Relaxed structures from a DFT study of the etch step (*Ge)3GeCl + HF(g) → (*Ge)2GeClF + *GeH (HF breaking the Ge-Ge back bond) on Ge(111), with one H on each top Ge atom

They can include metastable forms and reference structures, such as a clean host or a free molecule. Learned potentials proposed many of the starting structures, and made any amorphous part.

A slab (ClFGe54H18), relaxed in r2SCAN+rVV10 with the first 27 atoms held:
74
Lattice="11.9997 0 0 -5.9999 10.3921 0 0 0 27.5" pbc="T T F"
H 0 0 6
H 4 0 6
H 8 0 6
H -2 3.464 6
H 2 3.464 6
H 6 3.464 6
H -4 6.928 6
H 0 6.928 6
H 4 6.928 6
Ge 0 0 7.541
Ge 4 0 7.541
Ge 8 0 7.541
Ge -2 3.464 7.541
Ge 2 3.464 7.541
Ge 6 3.464 7.541
Ge -4 6.928 7.541
Ge 0 6.928 7.541
Ge 4 6.928 7.541
Ge 0 2.309 8.358
Ge 4 2.309 8.358
Ge 8 2.309 8.358
Ge -2 5.773 8.358
Ge 2 5.773 8.358
Ge 6 5.773 8.358
Ge -4 9.237 8.358
Ge 0 9.237 8.358
Ge 4 9.237 8.358
Ge -0.001 2.307 10.796
Ge 4.002 2.302 10.786
Ge 8.006 2.306 10.796
Ge -1.998 5.772 10.795
Ge 1.998 5.773 10.794
Ge 6.006 5.772 10.794
Ge -3.994 9.238 10.793
Ge -0.001 9.238 10.793
Ge 4.002 9.241 10.797
Ge 2.004 1.155 11.607
Ge 6.003 1.155 11.605
Ge 10.004 1.152 11.631
Ge 0.002 4.615 11.614
Ge 4.004 4.612 11.591
Ge 8.005 4.615 11.615
Ge -1.996 8.079 11.615
Ge 2.003 8.083 11.612
Ge 6.005 8.083 11.611
Ge 2.006 1.153 14.042
Ge 6.003 1.152 14.039
Ge 4.006 4.58 14.028
Ge 10.005 1.146 14.078
Ge 0.003 4.614 14.054
Ge 8.008 4.613 14.054
Ge -1.995 8.082 14.056
Ge 1.974 8.104 14.06
Ge 6.037 8.103 14.058
Ge 4.007 6.916 14.721
Ge 4.006 0.002 14.83
Ge -1.992 3.459 14.847
Ge 2.002 3.457 14.837
Ge 6.012 3.456 14.836
Ge -3.985 6.917 14.847
Ge -0.002 6.918 14.848
Ge 0.018 0.012 14.86
Ge 7.993 0.014 14.859
H 0.073 0.012 16.392
H 4.01 0.007 16.371
H 7.941 0.015 16.391
H -1.99 3.471 16.386
H 2.022 3.455 16.376
H 5.996 3.452 16.375
H -3.983 6.921 16.386
H 0 6.921 16.387
Cl 4.014 6.774 16.959
H 4.008 8.786 17.571
F 4.001 9.707 17.748

A slab (ClFGe54H18), relaxed in r2SCAN+rVV10 with the first 27 atoms held:
74
Lattice="11.9997 0 0 -5.9999 10.3921 0 0 0 27.5" pbc="T T F"
H 0 0 6
H 4 0 6
H 8 0 6
H -2 3.464 6
H 2 3.464 6
H 6 3.464 6
H -4 6.928 6
H 0 6.928 6
H 4 6.928 6
Ge 0 0 7.541
Ge 4 0 7.541
Ge 8 0 7.541
Ge -2 3.464 7.541
Ge 2 3.464 7.541
Ge 6 3.464 7.541
Ge -4 6.928 7.541
Ge 0 6.928 7.541
Ge 4 6.928 7.541
Ge 0 2.309 8.358
Ge 4 2.309 8.358
Ge 8 2.309 8.358
Ge -2 5.773 8.358
Ge 2 5.773 8.358
Ge 6 5.773 8.358
Ge -4 9.237 8.358
Ge 0 9.237 8.358
Ge 4 9.237 8.358
Ge 0.002 2.31 10.797
Ge 4.001 2.302 10.792
Ge 8.003 2.308 10.795
Ge -1.996 5.769 10.797
Ge 1.999 5.768 10.795
Ge 6.004 5.771 10.794
Ge -3.997 9.238 10.793
Ge -0.004 9.24 10.791
Ge 4.005 9.239 10.792
Ge 2.002 1.152 11.616
Ge 6.005 1.154 11.615
Ge 10.004 1.153 11.615
Ge 0.003 4.616 11.631
Ge 4.004 4.612 11.602
Ge 8.004 4.616 11.613
Ge -1.998 8.079 11.611
Ge 2.002 8.083 11.592
Ge 6.005 8.08 11.61
Ge 4.004 4.583 14.042
Ge 1.994 8.101 14.03
Ge 2.002 1.152 14.055
Ge 6.005 1.152 14.055
Ge 10.007 1.154 14.055
Ge 0.006 4.6 14.081
Ge 8.008 4.611 14.052
Ge -2.007 8.086 14.051
Ge 6.026 8.092 14.055
Ge 4.005 0 14.837
Ge 8.008 0.004 14.842
Ge 6.012 3.459 14.844
Ge -3.991 6.914 14.846
Ge 0.006 6.932 14.806
Ge 4.003 6.917 14.752
Ge 0.004 0.003 14.85
Ge 2.012 3.451 14.861
Ge 9.998 3.455 14.856
H 2.045 3.44 16.396
H 9.978 3.442 16.392
H 6.006 3.458 16.383
H -3.982 6.92 16.385
H 0.024 7.011 16.359
H -5.99 10.39 16.389
H -1.992 10.384 16.378
H 2.007 10.377 16.381
Cl 3.952 6.91 16.951
H 0.155 5.598 17.341
F 0.023 4.757 17.715

A slab (ClFGe54H18), relaxed in r2SCAN+rVV10 with the first 27 atoms held:
74
Lattice="11.9997 0 0 -5.9999 10.3921 0 0 0 27.5" pbc="T T F"
H 0 0 6
H 4 0 6
H 8 0 6
H -2 3.464 6
H 2 3.464 6
H 6 3.464 6
H -4 6.928 6
H 0 6.928 6
H 4 6.928 6
Ge 0 0 7.541
Ge 4 0 7.541
Ge 8 0 7.541
Ge -2 3.464 7.541
Ge 2 3.464 7.541
Ge 6 3.464 7.541
Ge -4 6.928 7.541
Ge 0 6.928 7.541
Ge 4 6.928 7.541
Ge 0 2.309 8.358
Ge 4 2.309 8.358
Ge 8 2.309 8.358
Ge -2 5.773 8.358
Ge 2 5.773 8.358
Ge 6 5.773 8.358
Ge -4 9.237 8.358
Ge 0 9.237 8.358
Ge 4 9.237 8.358
Ge 0.001 2.311 10.796
Ge 4.002 2.304 10.794
Ge 8.002 2.308 10.795
Ge -1.995 5.769 10.796
Ge 1.998 5.769 10.797
Ge 6.003 5.768 10.795
Ge -3.993 9.238 10.786
Ge -0.002 9.238 10.794
Ge 3.999 9.239 10.795
Ge 2.001 1.151 11.606
Ge 6.005 1.153 11.616
Ge 10.004 1.154 11.615
Ge 0.003 4.616 11.631
Ge 4.002 4.615 11.613
Ge 8.005 4.615 11.615
Ge -1.999 8.079 11.606
Ge 2.001 8.08 11.612
Ge 6.007 8.082 11.591
Ge 2.004 1.148 14.041
Ge -1.998 8.081 14.04
Ge 6.037 8.097 14.029
Ge 6.001 1.15 14.057
Ge 10.005 1.154 14.055
Ge 0.009 4.617 14.077
Ge 4 4.577 14.061
Ge 8.008 4.613 14.055
Ge 1.968 8.095 14.06
Ge 4.013 6.929 14.722
Ge 0.006 0.001 14.838
Ge 8.006 0.007 14.848
Ge -1.993 3.459 14.848
Ge 6.016 3.456 14.848
Ge -3.988 6.92 14.837
Ge -2 10.385 14.832
Ge 1.997 3.44 14.858
Ge -0.016 6.926 14.858
H 8.005 0.002 16.387
H 2.021 3.391 16.39
H 6.014 3.452 16.388
H 10 3.453 16.388
H -3.993 6.935 16.376
H -0.044 6.968 16.39
H -5.982 10.377 16.377
H -2.002 10.38 16.372
Cl 4.137 7 16.961
H 2.394 5.993 17.575
F 1.597 5.532 17.757

A slab (ClFGe54H18), relaxed in r2SCAN+rVV10 with the first 27 atoms held:
74
Lattice="11.9997 0 0 -5.9999 10.3921 0 0 0 27.5" pbc="T T F"
H 0 0 6
H 4 0 6
H 8 0 6
H -2 3.464 6
H 2 3.464 6
H 6 3.464 6
H -4 6.928 6
H 0 6.928 6
H 4 6.928 6
Ge 0 0 7.541
Ge 4 0 7.541
Ge 8 0 7.541
Ge -2 3.464 7.541
Ge 2 3.464 7.541
Ge 6 3.464 7.541
Ge -4 6.928 7.541
Ge 0 6.928 7.541
Ge 4 6.928 7.541
Ge 0 2.309 8.358
Ge 4 2.309 8.358
Ge 8 2.309 8.358
Ge -2 5.773 8.358
Ge 2 5.773 8.358
Ge 6 5.773 8.358
Ge -4 9.237 8.358
Ge 0 9.237 8.358
Ge 4 9.237 8.358
Ge -3.934 9.275 10.74
Ge -0.013 2.307 10.794
Ge 4.007 2.344 10.814
Ge 7.99 2.301 10.795
Ge -2.007 5.76 10.794
Ge 1.99 5.765 10.816
Ge 6.001 5.784 10.796
Ge 0.031 9.222 10.813
Ge 4.008 9.23 10.796
Ge 6.082 8.128 11.474
Ge 5.992 1.146 11.618
Ge 9.988 1.144 11.613
Ge 2.002 1.166 11.585
Ge -0.011 4.608 11.636
Ge 7.989 4.608 11.614
Ge -1.99 8.073 11.584
Ge 3.997 4.658 11.694
Ge 2.032 8.054 11.691
H 4.737 7.339 13.928
Ge 6.074 8.116 13.864
Ge 1.934 1.081 14.007
Ge -2.089 8.055 14.006
Ge 5.952 1.12 14.057
Ge 9.954 1.128 14.054
Ge -0.036 4.593 14.082
Ge 7.96 4.582 14.054
Ge 3.941 4.513 14.174
Ge 1.889 8.073 14.171
Ge 9.962 3.433 14.846
Ge 7.93 6.893 14.807
Ge 5.939 10.333 14.809
Ge -2.06 10.351 14.815
Ge 7.954 0.003 14.887
Ge 1.915 3.337 14.859
Ge 5.989 3.41 14.888
Ge -0.143 6.911 14.857
Ge 3.461 6.608 15.397
H 7.898 6.97 16.34
F 4.769 7.365 16.309
H 5.99 10.265 16.343
H 7.964 0.057 16.425
H 1.888 3.219 16.388
H 6.043 3.385 16.426
H 9.957 3.428 16.386
H -0.26 6.943 16.385
H -2.068 10.343 16.355
Cl 2.376 5.987 17.21

A slab (ClFGe54H18), relaxed in r2SCAN+rVV10 with the first 27 atoms held:
74
Lattice="11.9997 0 0 -5.9999 10.3921 0 0 0 27.5" pbc="T T F"
H 0 0 6
H 4 0 6
H 8 0 6
H -2 3.464 6
H 2 3.464 6
H 6 3.464 6
H -4 6.928 6
H 0 6.928 6
H 4 6.928 6
Ge 0 0 7.541
Ge 4 0 7.541
Ge 8 0 7.541
Ge -2 3.464 7.541
Ge 2 3.464 7.541
Ge 6 3.464 7.541
Ge -4 6.928 7.541
Ge 0 6.928 7.541
Ge 4 6.928 7.541
Ge 0 2.309 8.358
Ge 4 2.309 8.358
Ge 8 2.309 8.358
Ge -2 5.773 8.358
Ge 2 5.773 8.358
Ge 6 5.773 8.358
Ge -4 9.237 8.358
Ge 0 9.237 8.358
Ge 4 9.237 8.358
Ge -0.06 9.271 10.74
Ge 0.013 2.301 10.795
Ge 3.998 2.339 10.813
Ge 8.016 2.306 10.794
Ge -1.99 5.76 10.794
Ge 2.004 5.78 10.796
Ge 6.013 5.765 10.816
Ge -4.027 9.223 10.813
Ge 3.996 9.23 10.796
Ge 1.927 8.124 11.474
Ge 2.014 1.146 11.619
Ge 10.018 1.144 11.613
Ge 6.006 1.162 11.584
Ge 0.017 4.608 11.613
Ge 8.018 4.608 11.635
Ge -2.004 8.073 11.584
Ge 4.011 4.654 11.689
Ge 5.975 8.055 11.689
H 3.272 7.349 13.937
Ge 1.932 8.121 13.865
Ge 6.071 1.084 14.006
Ge -1.904 8.055 14.006
Ge 2.054 1.123 14.059
Ge 10.053 1.128 14.054
Ge 0.049 4.585 14.053
Ge 8.044 4.592 14.081
Ge 4.069 4.517 14.17
Ge 6.122 8.073 14.17
Ge -1.95 3.434 14.845
Ge 0.08 6.895 14.807
Ge 2.067 10.338 14.807
Ge -1.932 10.352 14.813
Ge 0.054 0.004 14.887
Ge 6.094 3.34 14.858
Ge 2.023 3.414 14.886
Ge -3.846 6.908 14.857
Ge 4.547 6.612 15.386
H 0.118 6.972 16.34
F 3.245 7.364 16.311
H 2.02 10.267 16.341
H 0.048 0.056 16.425
H 6.128 3.216 16.386
H -1.941 3.43 16.385
H 1.974 3.392 16.424
H -3.722 6.939 16.385
H -1.917 10.344 16.354
Cl 5.636 5.982 17.194
